Calculated properties

orthorhombic Zr₂SiGeTeSe in Pmm2, no. 25 by r2SCAN meta-GGA → highest zone-centre vibration of the computed cell 317.5 cm⁻¹, energy of mixing from Zr2Si2TeSe and Zr2Ge2TeSe in the P4mm structure 4.429 meV/atom
Ba2IrCu in R3m, +1.5% biaxial strain in the (0001) plane by r2SCAN+SOC → volume 36.2 Å³/atom
monoclinic In₂CdTe₂Se₂ in C2, no. 5 by r2SCANh → calculated band gap 1.65 eV
trigonal Au₃RbS₂ in P3̄m1, no. 164 by MS1 → volume 29.5 Å³/atom
MoFe2ScN in P4/mmm by SevenNet-l3i5 (machine-learned potential) (remark: not the ground state; without LO-TO splitting) → highest zone-center phonon 448 cm-1
tetragonal MoTaSi₂As₂ in P4mm, no. 99 by PET-OMAD-S (machine-learned potential) → elastic constant C44 93.60 GPa, Poisson's ratio (Hill average) 0.275, longitudinal speed of sound in a polycrystal 5.639 km/s, transverse speed of sound in a polycrystal 3.141 km/s, elastic Debye temperature 418.2 K
monoclinic NbScO₄ in C2/c, no. 15 by r2SCAN+D3(BJ)-ATM → mean electronic relative permittivity 5.158, long-wavelength refractive index (mean over directions) 2.271
tetragonal AlAuMg₂Te₄ in I4̄2m, no. 121 by r2SCAN meta-GGA → density 5.106 g/cm³, mean distance to the nearest neighbour 2.690 Å, lattice constant a 6.370 Å, lattice constant c 12.55 Å, mean distance from the Au site to its 4 nearest neighbours 2.778 Å
rhombohedral NiPt in R3̄m, no. 166, -0.5% biaxial strain in the (11-20) plane by MEAM (force field) → volume 13.1 Å³/atom
trigonal SnGeHfO₆ in P312, no. 149 by revPBE0 → lowest optical phonon at the zone centre (negative if imaginary) 81.90 cm⁻¹
Hf2O in Pnnm by SCAN+rVV10 → calculated band gap 0.00 eV
orthorhombic CdNa₂SiS₂Se₂ in Fmm2, no. 42 by r2SCAN meta-GGA → calculated band gap 1.68 eV